* Ca2BiZrO6 in R3: r2SCAN nearest-neighbour bond length d(Zr–O) 2.05 Å, nearest-neighbour bond length d(Bi–O) 2.19 Å, nearest-neighbour bond length d(Ca–O) 2.31 Å
* SrLaAuSeS2 in Cmcm: r2SCAN+rVV10 and r2SCAN hole-polaron mass m_pol 1.9 m_0
* MnPdPt4As in P4/mmm: r2SCAN+SOC MCA constant 0.18 MJ/m³
* KGdAuSe3 in Cmcm, gold-197 Mössbauer spectra: r2SCAN+rVV10 QS(Au) -0.83 mm/s, EFG V_zz (Au) -7.76 ×10²¹ V/m², gold electric field gradient (EFG) asymmetry parameter 0.25
* MnRh5Ir2 in I4/mmm, iridium-193 Mössbauer spectra: r2SCAN QS(Ir) 0.07 mm/s
* Sr2Ti2O5 in Pbam: HSE06 calculated band gap E_g 0.67 eV
* PtF4 (platinum(IV) fluoride) in Fdd2, S_F center, 16b site (0.12, 0.09, 0.26): r2SCAN with HSE06 band edges number of unpaired electrons in the -1 charge state 2
* Ba2Zn3Ga in Cm: r2SCAN elastic modulus c23 12.0 GPa, elastic modulus c33 51.9 GPa
* RbKAs2P in Fmmm: r2SCAN+rVV10 shifted to the HSE06 gap α at 589 nm (direct transitions only) 40 per μm
* FeNiAl2 in P4/mmm: r2SCAN+SOC orbital moment per Fe atom (M ∥ c) 0.034 μ_B, Fe orbital magnetic moment (spin quantization axis along a) 0.032 μ_B
* a-CoFeY (atomic ratio Co:Fe:Y = 59:28:13): r2SCAN (remark: a learned potential made the glass; the density missed its lab check) mean coordination by solid-angle shells 12.380, mean bond length by solid-angle shells 2.67 Å
* AuAlTe2 in P-1: r2SCAN+rVV10 EFG V_zz (Au) -2.06 ×10²¹ V/m², gold electric field gradient (EFG) asymmetry parameter 0.39, absolute value of eQV_zz/h at the gold nucleus 27.2 MHz, highest pure quadrupole resonance frequency of gold 13.9 MHz
* Sr2Pd6AuGe in C2/m, gold-197 Mössbauer spectra: r2SCAN QS(Au) -3.55 mm/s, EFG V_zz (Au) -33.1 ×10²¹ V/m², gold electric field gradient (EFG) asymmetry parameter 0.25
* ordered Ba1.5Sr1.5SbN in P63/mmc, mobile electrons: HSE06+SOC S (300 K, doping 1e+21 cm⁻³) -40 μV K⁻¹
* Pd3Au in Imm2, 197Au Mössbauer spectrum: r2SCAN QS(Au) 0.13 mm/s, EFG V_zz (Au) 1.09 ×10²¹ V/m², gold electric field gradient (EFG) asymmetry parameter 0.80
* ordered Cd0.75Zn0.25O in Pmn21, N_O center, 4b site (0.23, 0.68, 0.6): r2SCAN with HSE06 band edges number of unpaired electrons in the 0 charge state 1
* Mg2HgZn2Se5 in I-4m2: HSE06+SOC intrinsic electrical conductivity divided by the relaxation time at 900 K 6.2e-05 ×10¹⁸ per Ω m s
* calcium metagermanate wollastonite, La_Ca center, 2i site at (0.26, 0.43, 0.71), under the growth conditions most favorable for the defect: r2SCAN with HSE06 band edges ΔE_f(q = 0) with the Fermi energy at the VBM 1.32 eV
* Sr6PtAu2 in Pnnm, 197Au Mössbauer spectrum: r2SCAN QS(Au) 0.50 mm/s, EFG V_zz (Au) 4.59 ×10²¹ V/m², gold electric field gradient (EFG) asymmetry parameter 0.47
* Ba2PtGa5 in Cmcm: r2SCAN EFG V_zz (Pt) 40.4 ×10²¹ V/m², platinum electric field gradient (EFG) asymmetry parameter 0.22
* TaNbVO6 in P-31c: r2SCAN+SOC Ta orbital magnetic moment (spin quantization axis along [403]) -0.008 μ_B, V orbital magnetic moment (spin quantization axis along [403]) -0.033 μ_B
* NaHgPO4 in Cmcm, at T = 300 K: r2SCAN lattice thermal conductivity along the a axis within a single 100 nm grain 1.6 W/(m K), single-grain lattice thermal conductivity κ_l (c axis, 100 nm grain) 6.5 W/(m K)
* Cu2Au4Ga in I4/mmm, gold-197 Mössbauer spectra: r2SCAN QS(Au) 1.65 mm/s, EFG V_zz (Au) 14.2 ×10²¹ V/m², gold electric field gradient (EFG) asymmetry parameter 0.76
* Pnnm Bi2O2S(011) on P4mm PbTiO3(100): r2SCAN+rVV10 with HSE06 band edges (remark: this method missed its lab check) electron barrier from PbTiO3 into Bi2O2S -1.42 eV